Computed values

Formula & Space group & Case & Functional & Remark & Result \\
\hline
La$_2$Al$_2$SiGeO$_{10}$ & C2, #5 & - & GGA-PBEsol & doubtful: the cell and its end members may not have kept one structure & alloy formation enthalpy from the C2/c parent compounds LaAlGeO$_5$ and LaAlSiO$_5$ 2.728 meV/atom \\
CaCu$_4$In & F$\bar{4}$3m, #216 & neutral $\mathrm{V_{Cu}}$, 24-atom supercell, referenced to the pure elements & r²SCAN+SOC & doubtful: it includes the strain energy of another functional's geometry & formation enthalpy 1.04 eV \\
GaB$_4$As$_5$ & Imm2, #44 & - & r²SCAN & doubtful & hole effective mass (harmonic mean over directions) 0.241 m₀ \\
MgHf3ZrN5 & Cm & - & r²SCAN & - & mean separation ⟨d⟩ between hafnium and its 6 closest neighbors 2.246 angstrom; mean separation ⟨d⟩ between zirconium and its 6 closest neighbors 2.274 angstrom \\
GeSi$_4$ & I4$_1$/amd, #141 & (001) surface plane, H-capped slab of thickness 20.5 Å & MS1 & - & conduction band minimum below the vacuum level 3.80 eV \\
In6P4AsSb & P3m1 & - & HSE & - & calculated largest gap near E$_F$ 0.232 eV; calculated HOMO-LUMO gap 0.232 eV \\
Mg$_2$LaZn$_2$ & I4/mmm, #139 & - & GGA-PBEsol & - & density of states within about 0.2 eV of the Fermi energy 0.864 states/eV per atom; elastic tensor component C$_{11}$ 42.95 GPa; elastic tensor component C$_{12}$ 70.54 GPa; elastic tensor component C$_{13}$ 45.26 GPa; elastic tensor component C$_{33}$ 76.59 GPa; elastic tensor component C$_{44}$ 33.15 GPa \\
MgTaRuIr & F-43m & (110) surface, 6.6 Å film & r²SCAN & - & nearest-neighbor distance averaged over all atoms 2.628 angstrom; slab thickness between the outermost nuclei 5.393 angstrom; shortest nearest-neighbor distance 2.596 angstrom \\